{"formula": "bare Ru(0001)", "case": "reaction Ru(EtCp)2 → C14H17Ru* + H* (by C-H scission; Ru(EtCp)2 = bis(ethylcyclopentadienyl)ruthenium) at a full inhibitor layer of FC6H4NH2 (bound by FC6H4NH2 → C6H5NF* + ½ H2; 2.5 per nm²), 1.57 nm² cell", "xc": "r²SCAN+rVV10", "C–H distance between the reacting atoms in the transition state [angstrom]": 1.61, "H–Ru distance between the reacting atoms in the transition state [angstrom]": 2.46, "C–Ru distance between the reacting atoms in the transition state [angstrom]": 2.27}
{"formula": "pristine W(110)", "case": "reaction Al(iBu)3 → C12H26Al* + H* (by C-H scission; Al(iBu)3 = triisobutylaluminium) at a full inhibitor layer of butanethiol (bound by BuSH → C4H9S* + ½ H2; 6.1 per nm²), less one molecule per cell,, cell footprint 1.48 nm²", "xc": "r²SCAN+rVV10", "remark": "an unconfirmed saddle; the reference layer relaxed to a lower form", "C–H distance between the reacting atoms in the transition state [angstrom]": 1.61, "H–W distance between the reacting atoms in the transition state [angstrom]": 1.83, "C–W distance between the reacting atoms in the transition state [angstrom]": 2.47}